[PBEsol ΔSCF on r2SCAN+rVV10 geometries] bare, distorted (100) surface of cubic TaN, surface Ta atom (bonded to H and 5 N; 0.6 Å below the adsorbate-free surface's top heavy atom; one of 2 alike) beside intact adsorbed SiH4, surface coverage 0.65 nm⁻² (remark: its lab check passed, but had no case like this; the thin slab distorts; the surface is metastable, as it has a lower form; the slab is probably too thin, so it may be 0.4 eV off; at best metastable, as a reacted form is lower): Ta 4f7/2 chemical shift referenced to the substrate's own Ta 4f7/2 line = -0.28 eV